* rhombohedral Th2Se3 (space group R-3m): r2SCAN+rVV10 shear modulus 15 GPa, Young's modulus 40 GPa
* orthorhombic La3AsS6 (space group Cmc2_1): r2SCAN+rVV10 lattice thermal conductivity along a at 300 K by the Boltzmann equation in r2SCAN 1.27 W/(m K), lattice thermal conductivity along b at 300 K by the Boltzmann equation in r2SCAN 1.35 W/(m K), lattice thermal conductivity along c at 300 K by the Boltzmann equation in r2SCAN 1.33 W/(m K), free path beyond which half of the heat is carried at 300 K by the Boltzmann equation in r2SCAN 28.5 nm, mean lattice thermal conductivity with one isotope of each element at 300 K by the Boltzmann equation in r2SCAN 1.32 W/(m K), share of the heat-carrying phonons' scattering that is by four-phonon collisions at 300 K by the Boltzmann equation in r2SCAN 12.3 %
* trigonal Hf2TiC3 (space group P-3m1): DFT-r2SCAN plasma energy in r2SCAN 3.72 eV, resistivity at 300 K of a square wire 8 nm wide in r2SCAN 45.3 μΩ cm, phonon-limited resistivity at 77 K by Ziman's formula in r2SCAN 0.87 μΩ cm, Drude lifetime of the electrons at 300 K in r2SCAN 25.2 fs, rise of the phonon-limited resistivity with temperature at 300 K in r2SCAN 0.511 % per K, ratio of the highest to the lowest resistivity by direction in r2SCAN 1.07
* trigonal K2SO3 (space group P-3m1): r2SCAN+rVV10 energy of formation -1.91 eV per atom [experimental value: formation enthalpy -1125.5 kJ/mol (298 K)]